Computed values

crystal; symmetry; case; method; remark; result
Nb substituting for one Ni atom at a depth of 1.4 Å in Al-terminated NiAl(100); -; -; rev-vdW-DF2; metastable, as a structure with a displaced host atom lies lower; "z(Nb) − z(top atoms of clean surface) -1.01 angstrom; Nb displacement from the ideal lattice site 0.35 angstrom; d_min(Nb–Al) 2.58 angstrom; d_min(Nb–Ni) 2.94 angstrom; Bader charge of the niobium atom -0.79 e; maximum host-atom displacement 0.31 angstrom"
bare Cu(111); -; Co atom (bonded to 3 C and N, and to 3 Cu of the surface) of intact adsorbed Co(CO)3(NO), coverage 1.14 per nm²; PBEsol ΔSCF on r2SCAN+rVV10 geometries; "not checked against measurements; less sure for a transition metal in a compound"; work-function-corrected Co 2p3/2 binding-energy shift (φ of the adsorbate-free surface added) relative to Co coordinated by N and 3 C in the free Co(CO)₃(NO) molecule -3.14 eV
monoclinic hafnia; -; tin–niobium complex (SnHf–NbHf), charge -2, spin 1/2, about C1 symmetry, nucleus: Hf with 7 O at 2.04 to 2.25 Å, 3.54 Å from the atom with the most spin; HSE06; "hardly checked against measurements for such a metal; the isotropic part lacks core polarization"; "principal component of A(¹⁷⁷Hf) with the smallest absolute value 5.73 MHz; ¹⁷⁷Hf principal hyperfine coupling constant (middle by magnitude) 6.19 MHz; hafnium-177 hyperfine interaction tensor eigenvalue farthest from zero 6.86 MHz"
anatase titania; I4₁/amd, #141; argon hopping between interstitial positions, path: the lowest for long-range travel, charge 0; r2SCAN; "a rival form or path lies close; not checked against measurements"; "volume of migration, defined as +∂Em/∂p 6.6 Å^3; biaxial strain sensitivity of the activation energy for migration, (001) plane, tension positive 35 meV/%; (∂Em/∂ε)_min over orientations, uniaxial stress along [100], tension positive -122 meV/%; largest (most positive) strain coefficient of the migration energy among orientations, under uniaxial tension along [100] 150 meV/%"
O vacancy with added H near the amorphous Al₂O₃/amorphous SiO₂ interface; -; 1.2 Å into the amorphous Al2O3 from interface 2; HSE06; "one site in one model; a metastable level; the passivant doesn't stay bonded at the defect; includes a wider rearrangement of the stack; an unsure charge correction; this method missed its lab check"; ε(+3/+2) − E_VBM, a-Al₂O₃ 3.18 eV
SiO₂(101) (α-cristobalite, 4.9 single silanols/nm²); -; "band of the Si-O stretch of O bonded to Hf and Si (mixed with the Hf-O stretch of O bonded to Hf and Si; one mode per cell) at the reacting site after the step O-HfCl3* + H2S → O-HfCl2(SH)* + HCl (earlier: HfCl4 binds at O-H and loses Cl as HCl), 1.6 nm² cell"; rev-vdW-DF2; "not checked against measurements; the product may have lower forms"; infrared intensity per cell for polarization perpendicular to the surface 300 km/mol
amorphous LaAlO3; -; reaction Al-O + H2O → Al-OH + H-O of one molecule with one Al-O bond, at one 1.76 Å bond picked for a low transition state and for a low product, with the attacked Al bonded to 4 O, and the leaving O to 2 Al and 1 La at angles of 95° and 121° to the bond; r2SCAN on r2SCAN+rVV10 geometries; "barely checked against measurements; a learned potential made the glass; other bonds change too; probably about 0.2 eV too low, to judge by coupled cluster on molecules; the search is unsure in glasses with a metal; the attacked bond doesn't fully break; the energy may include a settling of the glass"; ETS (vs. free gas + empty glass) -0.11 eV
TiO₂ (anatase, 16 f.u.) with Ti partially replaced by 1 Nd and 1 Ta; -; lowest arrangement found, stress-free, space group Pm, the ideal anatase cell's axes a ≤ b; LDA; "not checked against measurements; functionals disagree on whether it's polar; includes local shifts around the defects"; "polar displacement parallel to a averaged over titanium sites 0.020 angstrom; mean Ti polar displacement along the b axis 0.000 angstrom; average c-axis polar displacement of titanium atoms 0.031 angstrom"
aqueous-phase deprotonation [In(C₃H₄N₂)₂(H₂O)₄]³⁺ → [In(C₃H₄N₂)₂(OH)(H₂O)₃]²⁺ + H⁺; -; ligand, in any protonation state: pyrazole; PBE0-D3(BJ)/SMD//B3LYP-D4 with 12 explicit outer waters; "the same calculation in ωB97M-V/SMD missed its lab check; the method's mean absolute error on like measurements is 2.2 log units"; acid ionization constant (pK_a) at 25 °C 0.2
clean GaAs(001)-c(4×4)α; -; "reaction AsH2C(CH3)3(g) → AsHC(CH3)3* + H* (dissociative adsorption; AsHC(CH3)3 goes to the Ga atom and H to the As atom) at the two atoms of one dimer (bare Ga and bare As), the dimer is the middle one of its block, 1.28 nm² cell"; r2SCAN+rVV10; -; "difference in zero-point energy between the transition state and the adsorbed state -0.11 eV; zero-point correction to ETS, with the separated reactants as the zero of energy -0.09 eV; ZPE contribution to the adsorption energy of the precursor state before reaction 0.02 eV; change in the product's energy relative to the separated reactants on including ZPE 0.00 eV"
gaseous ClNO; -; name: nitrosyl chloride; binary-encounter-Bethe (BEB) theory on G0W0 levels//ωB97X-D3(BJ); not checked against measurements; electron kinetic energy at the ionisation cross-section peak (E_peak) 80 eV
clean Ta(110); -; reaction AlMe3 → AlMe2* + Me* (dissociative adsorption), 1.23 nm² cell; r2SCAN+rVV10; -; "difference in zero-point energy between the transition state and the adsorbed state -0.04 eV; zero-point correction to ETS, with the separated reactants as the zero of energy -0.04 eV; ZPE contribution to the adsorption energy of the precursor state before reaction 0.00 eV; change in the product's energy relative to the separated reactants on including ZPE -0.01 eV"
ordered Hf₀.₅Zr₀.₅O₂; Pc, #7; oxygen–tungsten complex (Oᵢ–W_Hf), polar orthorhombic phase, Hf and Zr in alternate (001) planes, charge +1, spin 1/2, about C1 symmetry, nucleus: O with 1 W at 1.91 Å, 1 O at 1.97 Å, 1 Hf at 2.18 Å and 1 Zr at 2.46 Å, part of the defect, 1.97 Å from the atom with the most spin; PBEsol on HSE06 geometries; this charge is never the stable one; "¹⁷O A_iso -49.9 MHz; anisotropic ¹⁷O hyperfine coupling constant b (A∥ = a + 2b) -56.2 MHz; local spin population from Voronoi analysis 0.351 electrons"
subsurface Si_i at the Al-terminated γ-TiAl(110) surface; -; indices of the four-atom cell, 1.5 Si atoms/nm², most stable site 2.15 to 5 Å deep; RPBE on rescaled rev-vdW-DF2 geometries; "the same calculation in rev-vdW-DF2 missed its lab check on pure metals; a whole plane shifted sideways, so it may depend on the slab's size; metastable, as a structure with a displaced host atom lies over 1 eV lower"; absorption energy (Si taken from solid Si, negative if exothermic) 2.78 eV
the reaction Al(CH3CH(CH2)CH3)3I* → Al(CH3CH(CH2)CH3)2I* + CH3CH(CH2)CH3* on Al/Cu-terminated η2-CuAl(001) (axes b < c < a); -; -; harmonic transition-state theory on optB88-vdW//rev-vdW-DF2; "the same calculation in rev-vdW-DF2 missed its lab check on barriers; no saddle was found on the path"; "log10 kf(200 °C) in s⁻¹ 8.3; log10 kf(300 °C) in s⁻¹ 9.4; log10 kf(400 °C) in s⁻¹ 10.1; common logarithm of the rate constant of the back reaction in s⁻¹ per site, at 300 °C and unit coverages 2.3"
a single Zr adatom on Nb(110); -; -; transition-state theory on r2SCAN+rVV10; this method missed its lab check on barriers; "surface-diffusion hop rate per path, lowest-barrier direction, 25 °C 3.6e+09 s⁻¹; surface-diffusion hop rate per path, lowest-barrier direction, 100 °C 1.2e+10 s⁻¹; surface-diffusion hop rate per path, lowest-barrier direction, 250 °C 4.8e+10 s⁻¹"
Cl_S + Cl_S defect pair, side by side in one S plane, in free-standing 1L 2H-MoS₂; -; -; HSE06; such values missed their lab check; "E(2+/+) - E_VBM 0.30 eV; E_CBM - E(2+/+) 1.92 eV; CTL (+2/+1) w.r.t. vacuum -6.08 eV; E(+/0) - E_VBM 1.22 eV; E_CBM - E(+/0) 1.00 eV; CTL (+1/0) w.r.t. vacuum -5.15 eV"
elementary step HCHO* ⟶ CH₂* + O* on a Ru(0001) surface precovered with 2,3-dimethylbutadiene at 1.3 nm⁻²; -; 1.59 nm² cell, dmbd: 2,3-dimethylbutadiene; optB88-vdW//rev-vdW-DF2; not checked against measurements; reaction energy for separately adsorbed reactants and products -0.94 eV
splitting of the Ge–N bond of GeF₃-NHGe(OH)₃ (a molecular model of the oxidised surface of germanium nitride) on reaction with H₃PO₄ in water; -; 3 further explicit waters, etchant at 1 mol/L, associative path; PBE0-D3(BJ)/SMD//B3LYP-D4; "this method missed its lab check; in ωB97M-V/SMD it lies below a neighboring minimum, so is no barrier from that side"; free energy of the Ge–O bond-forming transition state TS3 relative to the isolated reactants at 25 °C -11.9 kJ mol⁻¹
Cd-doped wurtzite ZnS with Cd on 33.3% of cation sites; -; stress-free, one quasi-random Zn32Cd16S48 cell, uniform polarization reversal through the layered hexagonal structure; LDA; not checked against measurements; "ferroelectric switching barrier 303.0 meV per formula unit; ΔE between final and initial polarization states, E_final − E_initial, with dopants kept on their original sites 0.1 meV per formula unit; half of the polarisation reversal 2P_s along the c-axis 62.2 μC/cm2"
otherwise clean Si(001)-2×1; -; "reaction SiH2Cl* → SiH2* + Cl* (decomposition of an adsorbed fragment; the group's Cl moves to a surface Si atom that is three or more bonds from its site, and its Si atom bonds to a surface Si atom that is two bonds from its site) at the two atoms of one dimer (Si-SiH2Cl and Si-Cl), 2.36 nm² cell"; r2SCAN+rVV10; "this method missed its lab check on barriers; a state with two lone dangling bonds may have a lower, spin-polarized form; the reference surface relaxed to a lower form"; "forward activation energy 0.56 eV; reverse activation energy 1.17 eV"
gaseous Sb(SiMe3); -; name: (trimethylsilyl)antimony; binary-encounter-Bethe (BEB) theory on G0W0 levels//ωB97X-D3(BJ); not checked against measurements; electron kinetic energy at the ionisation cross-section peak (E_peak) 60 eV
amorphous In-Ga oxide (In:Ga = 1:2); -; "O atom (neighbours Ga at 1.82 Å (which has 4 O), Ga at 1.85 Å (4 O), In at 2.16 Å (6 O); 3.89 Å from the defect) at an O vacancy (charge +2; the missing O was bonded to 1 In and 2 Ga; nearest metals Ga at 2.1 Å, Ga at 2.2 Å, In at 2.9 Å, In at 3.3 Å and Ga at 3.4 Å), 1 eV broadening, energy scale calibrated to ZnO's measured peak"; r2SCAN with a full core hole; "such values missed their lab check; a learned potential made the glass"; "O K-edge XANES onset energy at σ = 0.25 Mb 532.56 eV; spectral centroid Ec of the oxygen K-edge absorption in the range 528 to 548 eV 538.72 eV; photon energy of the 1st of 4 absorption maxima at the oxygen K edge 534.3 eV; O K-edge absorption peak energy (2nd of 4 peaks) 536.6 eV; energy of the 3rd of 4 absorption maxima at the oxygen K edge 539.1 eV; position of the 4th of 4 absorption peaks at the O K edge 540.7 eV"
reaction TiCpCl3* + SiI3* → TiCpCl2* + SiClI3* on Si-terminated C49-TiSi2(021) (axes a < c < b); -; -; harmonic transition-state theory on r2SCAN+rVV10//rev-vdW-DF2; "the same calculation in rev-vdW-DF2 missed its lab check on barriers; the surface itself rearranges; only an estimate, as no saddle converged; further bonds break past the saddle"; common logarithm of the rate constant of the back reaction in s⁻¹ per site, at 300 °C and unit coverages 5.6
polar tetragonal (P4mm) PbZr₀.₅Ti₀.₅O₃(001) slab between the (001) faces of two short-circuited copper electrodes; -; 16 cation planes thick, ending in (Zr,Ti)O2 below and PbO above, ordered alloy, fcc Cu strained to fit the film, single domain, at the top electrode; PBEsol on r2SCAN+rVV10 geometries; "the same calculation in r2SCAN+rVV10 missed its lab check; an interface reacted; a band edge may be pinned at the Fermi level; includes any change in the interface's bonding"; electron barrier with polarization pointing away from the electrode minus that with it pointing toward the electrode 0.07 eV
loss of one H atom from adsorbed C₂H₆ to the Ir(100) surface, leaving C₂H₅* and H*; -; -; harmonic transition-state theory on optB88-vdW//rev-vdW-DF2; the same calculation in rev-vdW-DF2 missed its lab check on barriers; "log10 kf(200 °C) in s⁻¹ 8.5; log10 kf(300 °C) in s⁻¹ 9.0; log10 kf(400 °C) in s⁻¹ 9.4; common logarithm of the rate constant of the back reaction in s⁻¹ per site, at 300 °C and unit coverages 6.4; log10 of the reactive sticking probability at 300 °C -2.1"
perovskite (CaTiO₃)_8 containing 2 Ca-site Bi and 2 Ti-site Sc; -; one quasi-random cell, stress-free, space group P1, pseudocubic axes a ≤ b ≤ c, single domain at 0 K and fixed strain; r2SCAN+rVV10 with PBEsol's Born charges and ε∞; "this method missed its lab check; the perovskite cell's tilts and polarity may come from its cation order; the field probably drives it into or near another form; the cell is polar, so this may be a frozen ferroelectric's response; r2SCAN+rVV10 overestimates undoped CaTiO3's permittivity"; "large-signal εr (E ∥ a, ±1 MV/cm) 145; dielectric polarisation induced along a by a 1 MV cm⁻¹ field in the lower-permittivity sense 7.54 μC/cm2; energy storage density (ESD) at 1 MV/cm in the stiffer of the ±a directions 3.70 J/cm³; electric-field-induced polarisation at 1 MV/cm along the softer of the ±a directions 17.88 μC/cm2; volumetric energy density on charging to 1 MV cm⁻¹ in the dielectrically softer sense along a 8.66 J/cm³"
Si(OSiH₃)(OH)₂-OSiH₃ cluster (model of SiO₂) at the intermediate of Si-O bond scission by H₃O⁺ acid hydrolysis in water; -; "1 further explicit water, etchant at 1 mol/L, associative path; at this point: adduct"; B3LYP-D4/C-PCM; -; Si-O bond distance (bond to the leaving group) 1.838 angstrom
Hf at the Σ5 (001) twist grain boundary in bcc Mo; -; one solute atom per 0.99 nm²; r2SCAN; not checked against measurements; surface segregation energy from a substitutional site in bulk Mo, solute at its most stable site on either fracture surface (negative if bound) -0.79 eV
amorphous In-Ga-Zn oxide (In:Ga:Zn = 4:1:1); -; "O atom (neighbours Zn at 1.95 Å (which has 5 O), In at 2.17 Å (5 O), In at 2.20 Å (5 O), In at 2.29 Å (7 O); 2.58 Å from the defect) at interstitial H (charge -1; as H on metal; nearest metals Zn at 1.7 Å, In at 1.9 Å, In at 3.1 Å, Zn at 3.2 Å and In at 3.2 Å)"; r2SCAN; "such values missed their lab check; a learned potential made the glass; usually not the lowest form at this charge"; "¹⁷O quadrupole coupling C_Q (eQV_zz/h) 1.69 MHz; quadrupole asymmetry parameter η 0.76"
one additional Rh atom in an amorphous SiOₓ network with x = 1.75; -; mean over cells' lowest sites; r2SCAN; "not checked against measurements; the glass is a bond-switching model"; "E(+/0) - E_VBM 2.15 eV; E(0/-) - E_VBM 2.77 eV"
H₃PO₄-assisted hydrolysis of the Si-H bond in Si(GeH₃)₃-H, a SiGe cluster model, in water; -; 3 further explicit waters, etchant at 1 mol/L, direct path with no adduct; PBE0-D3(BJ)/SMD//B3LYP-D4; "this method missed its lab check; the change with temperature is unreliable"; "log10(k_Eyring/s⁻¹) per bond at 80 °C with 1 mol/L etchant -9.5; log10(k_Eyring/s⁻¹) per bond at 160 °C with 1 mol/L etchant -7.3"